Computed values

crystal	symmetry	system	functional	result
rhombohedral In₂Al₃P₅	No. 160	+1% biaxial strain in the (0001) plane	LDA	average electron effective mass 0.36 m0
InSbO4	Cmcm	-	HSE	V/N 15 Å3/atom